Ag3 Ba3 Pt2 in #63 by r2SCAN → average Bader volume of Ba 28.4 Å3, average Bader volume of Pt 32.2 Å3, average Bader volume of Ag 28.8 Å3